DFT results

LDA predicts that CoFe₂ in Fmmm, orthorhombic (biaxially strained by +0.75% in the (010) plane) has a magnetic moment of 2.3 μ_B/atom.